Computed values

CaF6GaLi(11-20) surface (space group P312), 7.6 Å film
functional: HSE06 hybrid DFT
ionization potential: 10.00 eV

Cr8Rh (space group I4/mmm), (101) surface, 10.8 Å film
functional: GGA-PBEsol
electronic density of states near the Fermi level (within about 0.2 eV): 1.129 states/eV per atom

HBiSe2O6, neutral O vacancy (site 5 of 6) in a sheet, 30-atom cell, from the pure elements
functional: HSE06 hybrid DFT
formation enthalpy: 2.26 eV

Co2Cu3Pt4 (space group C2/m)
functional: GAM
total magnetic moment per atom: 0.59 μB per atom

AuCu4Sn3 (space group Pmm2), neutral Sn-site vacancy (site 1 of 3), 32-atom cell
functional: GGA-PBEsol
electronic density of states near the Fermi level (within about 0.4 eV): 0.424 states/eV per atom

molybdenum hemicarbide(10-10) surface (space group P-31m), 18.0 Å film
functional: GGA-PBEsol
workfunction: 4.44 eV
experiment: Mo2C (phase not stated): work function 4.74 eV

Pb4CdSe3Te2 (space group C2/m)
functional: SevenNet-0 (machine-learned potential)
volume: 30.6 A^3/atom

CCrNZr(11-20) surface (space group R3m), 9.4 Å film
functional: GGA-PBEsol
remark: not the ground state; doubtful: the cells may be in different spin or electronic states, so their differences needn't come from the stated change
total magnetic moment per atom: 0.09 μB per atom